First-principles data

[r²SCAN] LiIr3B4 (P63/m): formation energy = -0.3 eV per atom
[HSE] LaNaTe2 (R-3m): theoretical least direct gap = 2.81 eV
[r²SCAN+D4] YTeBr (Pmmn): exfoliation energy = 9.7 meV/Å²
[HSE] InCaI3 (Cmcm): theoretical least direct gap = 3.84 eV, density = 4.35 g/cm³
[r²SCAN] Si: the Si(001) surface with 1 B, 1 C, 1 Si and 1 H added, structure d01f06: energy from the start = -0.42 eV
[r²SCAN] Rh3Ir2Sn2P (I4mm): formation energy = -0.1 eV per atom
[r²SCAN] Ga2In2ZnO7 (10-11) (P63mc) (remark: may be polar): surface energy = 1.4 J/m²
[GGA-PBE] Lu3HfN4 (Pm-3m): density = 12.22 g/cm³, energy above competing phases = -21 meV/atom, cohesive energy = 6.76 eV/atom, states at Fermi level = 0.13 per eV per atom